According to DFT-r2SCAN, Cd2InSbO6 (R3) has a directionally averaged hole effective mass (harmonic mean) of 2.406 m0, a Voigt–Reuss–Hill shear modulus of 69.54 GPa, an E_Hill of 182.9 GPa, an elastic constant C11 of 298.6 GPa and an elastic constant C12 of 150.3 GPa.

According to optB88-vdW, monoclinic C₂I₄O₂Pt₂ (C2/c, monoclinic) (remark: doubtful) has a directionally averaged hole effective mass (harmonic mean) of 1.925 m0.

At the LDA+U level, tetragonal LuAgS₂ (I4₁md, tetragonal) shows a directionally averaged hole effective mass (harmonic mean) of 0.531 m0.

At the TASK level, C4H6N6O3 (C2/c) (at 2 GPa) (remark: doubtful) shows a directionally averaged hole effective mass (harmonic mean) of 4.533 m0.

According to DFT-r2SCAN, Ca2Ga2O5 (Ima2) (+1% biaxial strain in the (001) plane) (remark: doubtful) has a directionally averaged hole effective mass (harmonic mean) of 1.037 m0.

According to DFT-PBEsol, orthorhombic InGaSSe (Pmn2₁, orthorhombic) (ε_biax = +2% in the (001) plane, all other strains zero) (remark: doubtful: it relaxed to a cell whose proportions differ from the given one's by over 8%) has a directionally averaged hole effective mass (harmonic mean) of 0.533 m0, a ΔE vs. the undeformed cell of 3.448 meV/atom and a direction-averaged in-plane stress σ_ip (positive for tension) of 1.377 GPa.

At the DFT-r2SCAN level, orthorhombic C₄H₆O₂ (Fdd2, orthorhombic) (8 GPa) (remark: doubtful) shows a directionally averaged hole effective mass (harmonic mean) of 1.622 m0.

At the DFT-r2SCAN level, Th3P4-type Hf₃N₄ shows a directionally averaged hole effective mass (harmonic mean) of 0.520 m0.

According to DFT-PBEsol, cubic BaSrZrTiO₆ (F4̄3m, cubic) ([001] axis strained uniaxially by +4.5%) (remark: doubtful) has a directionally averaged hole effective mass (harmonic mean) of 1.252 m0.

At the rev-vdW-DF2 level, trigonal Sc₂CdGeO₅ (P3m1, trigonal) shows a directionally averaged hole effective mass (harmonic mean) of 2.044 m0 and a median photon energy of the optical transitions of 5.697 eV.

At the DFT-PBEsol level, rhombohedral Zn₂HfPbO₆ (R3, rhombohedral) shows a directionally averaged hole effective mass (harmonic mean) of 1.715 m0.

At the mTASK level, tetragonal GeS₂ (P4₂/nmc, tetragonal) (2 GPa) shows a directionally averaged hole effective mass (harmonic mean) of 1.170 m0.

At the r²SCAN+D3(BJ) level, monoclinic C₂Cl₆Zn (P2₁/c, monoclinic) (2 GPa) (remark: doubtful) shows a directionally averaged hole effective mass (harmonic mean) of 1.551 m0.

According to rVV10, triclinic C₈H₂₆Al₂N₄ (P1̄, triclinic) (remark: doubtful: the cell isn't fully relaxed) has a directionally averaged hole effective mass (harmonic mean) of 2.876 m0.

According to EV93, tetragonal Ti₂SiGeO₈ (I4̄m2, tetragonal) has a directionally averaged hole effective mass (harmonic mean) of 2.103 m0.

At the rMGGAC level, orthorhombic Cs₃NaSe₄ (Immm, orthorhombic) shows a directionally averaged hole effective mass (harmonic mean) of 1.292 m0.

According to DFT-r2SCAN, tetragonal RbIF (I4/mmm, tetragonal) has a directionally averaged hole effective mass (harmonic mean) of 1.194 m0.

At the DFT (LDA) level, monoclinic Mg₄HgPbSe₄Te₂ (Cm, monoclinic) (under biaxial strain of +3% in the (010) plane) shows a directionally averaged hole effective mass (harmonic mean) of 0.780 m0.

At the r²SCAN+D4 level, triclinic C₃₀H₃₆Br₂N₂O₄ (P1̄, triclinic) (1.5 GPa) (remark: doubtful) shows a directionally averaged hole effective mass (harmonic mean) of 2.189 m0.

At the rev-vdW-DF2 level, AsFCl2 (Cm) shows a directionally averaged hole effective mass (harmonic mean) of 1.670 m0, a Voigt–Reuss–Hill shear modulus of 4.90 GPa, an E_Hill of 12.42 GPa and a Poisson's ratio (Voigt–Reuss–Hill average) of 0.268.

According to MS-PBEl, tetragonal GaVO₄ (I4₁/amd, tetragonal) has a directionally averaged hole effective mass (harmonic mean) of 1.945 m0 and a median photon energy of the optical transitions of 6.207 eV.

At the DFT-r2SCAN level, R-Nb₂O₅ ([001] axis strained uniaxially by +2.4%) (remark: doubtful) shows a directionally averaged hole effective mass (harmonic mean) of 1.980 m0.

According to DFT-r2SCAN, hexagonal Ca₉Te₂SeC₉ (P6̄2m, hexagonal) has a directionally averaged hole effective mass (harmonic mean) of 0.493 m0.

According to DFT-r2SCAN, monoclinic Ga₂Al₄P₃As₃ (Pm, monoclinic) (under biaxial strain of -0.5% in the (001) plane) has a directionally averaged hole effective mass (harmonic mean) of 0.266 m0, a ΔE vs. the undeformed cell of 0.622 meV/atom and a direction-averaged in-plane stress σ_ip (positive for tension) of -0.920 GPa.

At the DFT-r2SCAN level, Ca2AuO2Cl (R-3m) (-1% biaxial strain in the (0001) plane) (remark: doubtful) shows a directionally averaged hole effective mass (harmonic mean) of 7.722 m0.

At the r²SCAN+D4 level, C14H8S6 (P21/c) (at 4 GPa) shows a directionally averaged hole effective mass (harmonic mean) of 1.674 m0.

At the DFT-PBEsol level, monoclinic Ca₄Sn₂S₃O₅ (Pm, monoclinic) (under biaxial strain of +0.5% in the (001) plane) (remark: doubtful) shows a directionally averaged hole effective mass (harmonic mean) of 0.780 m0.

According to rSCAN, trigonal Ga₇AlSe₈ (P3m1, trigonal) has a directionally averaged hole effective mass (harmonic mean) of 0.362 m0.

According to rVV10, C8H8N18O8 (P-1) has a directionally averaged hole effective mass (harmonic mean) of 5.035 m0.

At the SG4 level, ilmenite-type ZnSiO3 (R-3) (+1% biaxial strain in the (10-10) plane) (remark: doubtful) shows a directionally averaged hole effective mass (harmonic mean) of 1.917 m0.

At the r²SCAN+D3(BJ)-ATM level, triclinic C₄H₆N₄O₃S₂ (P1̄, triclinic) (1 GPa) (remark: doubtful) shows a directionally averaged hole effective mass (harmonic mean) of 5.408 m0.

At the DFT (LDA) level, CSe2 (Pbcn) (at 6 GPa) (remark: doubtful) shows a directionally averaged hole effective mass (harmonic mean) of 0.383 m0.